Calculated properties

SrCu3(11-20) (R-3m, rhombohedral), 8.3 Å thin film by r2SCAN+D3(BJ) -> density of states within about 0.2 eV of the Fermi energy 0.380 states/eV per atom
MoPt3Ni3(0001) (P63/m, hexagonal), 6.4 Å thin film by r2SCAN -> density of states within about 0.2 eV of the Fermi energy 0.929 states/eV per atom
Ti5Ru6As(001) (Immm, orthorhombic), 12.9 Å thin film by BEEF-vdW -> density of states within about 0.2 eV of the Fermi energy 0.672 states/eV per atom
Zr2ZnIn(100) (I4/mmm, tetragonal), 4.3 Å thin film by LDA -> density of states within about 0.2 eV of the Fermi energy 1.834 states/eV per atom
BaPtAuBi2, (100)-oriented slab, around 10 Å in thickness, indices relative to the ordered structure's axes by PBEsol -> density of states within about 0.2 eV of the Fermi energy 0.495 states/eV per atom
AgBrCl (Cm), sheet, 1 layer by rVV10 -> density of states within about 0.2 eV of the Fermi energy 1.066 states/eV per atom
V3Co7 (C2/m, monoclinic) by EV93 -> density of states within about 0.2 eV of the Fermi energy 0.952 states/eV per atom
BaHfAs2 (R-3m), (11-20) surface, 10.0 Å film by PBEsol -> density of states within about 0.2 eV of the Fermi energy 0.310 states/eV per atom
Pt3Au(110) (P4/mmm, tetragonal), 7.9 Å thin film by PBEsol -> density of states within about 0.2 eV of the Fermi energy 1.387 states/eV per atom
Y3C2 (P-3m1) by r2SCAN -> density of states within about 0.2 eV of the Fermi energy 0.325 states/eV per atom
U2BiN2 (I4/mmm, tetragonal) by PBEsol+SOC -> density of states within about 0.2 eV of the Fermi energy 1.472 states/eV per atom, highest spin moment of any atom 1.230 μ_B, magnitude of the largest atomic orbital magnetic moment 1.447 μ_B
LaRh2Si2(100) (I4/mmm, tetragonal), 6.1 Å thin film by N12 -> density of states within about 0.2 eV of the Fermi energy 0.798 states/eV per atom